First-principles data

Calculations on ordered LiIn0.5Ga0.5Se2 (I-4) with the Wannier-Mott model (on r²SCAN's masses and permittivity) (remark: by the Wannier-Mott model) yield a calculated exciton binding energy included in the optical gap of 0.08 eV.
Calculations on InGaS3 (Pnnm) with the Wannier-Mott model (on r²SCAN's masses and permittivity) (remark: by the Wannier-Mott model) yield a calculated exciton binding energy included in the optical gap of 0.08 eV.